compound	theory	result
film of t-ZrO2(101) on MnF2(110)	r2SCAN+rVV10	ideal work of separation 1.01 J/m^2; minimum atom–atom distance between film and substrate 2.08 Å; interface dipole potential -0.653 eV
film of Y3Ge4(001) on NbTe2(20-1)	r2SCAN+rVV10	ideal work of separation 1.10 J/m^2; minimum atom–atom distance between film and substrate 3.05 Å; contact potential V_c -2.14 eV